First-principles data

Compound, Symmetry, System, Functional, Result
beta-nickel diarsenide, -, "(100) slab, slab thickness = 11.7 Å", LDA, WF 5.0 eV
VSnS2Se2, C2/m, "two-dimensional structure, 1 ML", PBE+D3(BJ), magnetization M 0.2 μB/atom
w-BN, P63mc, "(10-10) surface, 11.0 Å film", HSEsol, VBM depth below vacuum 7.3 eV
WMoGe2Si2, Cmmm, -, PET-OMAD-S (machine-learned potential), Voigt–Reuss–Hill shear modulus 147.9 GPa; E_VRH 354.1 GPa; νH 0.197; aggregate compressional wave velocity VP 6.441 km s⁻¹; aggregate shear-wave velocity VS 3.958 km s⁻¹; Debye temperature ΘD from the average sound velocity 538.2 K
Ta2WMo2, C2/m, "(100) slab, slab thickness = 13.0 Å", r²SCAN, calculated electronic band gap 0.0 eV
Pt2Se3Te, -, "neutral Te vacancy in a sheet, 24-atom cell", PBE, calculated E_gap (HOMO-LUMO) 0.000 eV
Ga3NAs2, P3m1, "Si substituting for As (site 1 of 2), 1 in 8", LDA, lattice parameter along the a axis 3.689 angstrom; c-axis lattice parameter 9.237 angstrom; mean distance between the dopant and its 4 nearest neighbours 2.317 angstrom; ΔV_atom/V_atom -0.629 %
TiVSi4, Amm2, "(010) slab, slab thickness = 3.5 Å", PBE, density of states within about 0.2 eV of the Fermi energy 1.260 states/eV per atom